Computed values

At the HSE06@PBE level, Ga4In4SSe7 (P3m1, no. 156) (+1.5% biaxial strain in the (0001) plane, other dimensions held) shows a theoretical smallest direct gap of 0.943 eV.
At the r2SCAN level, Nb5Hf3C2N6 (Amm2, no. 38) (+2% biaxial strain in the (001) plane) shows a lattice constant a of 4.513 Å, a lattice constant b of 6.545 Å, a lattice constant c of 12.48 Å, a density of 9.982 g/cm³, a mean distance to the nearest neighbour of 2.207 Å and a shortest distance from N to its first shell of neighbours of 2.186 Å.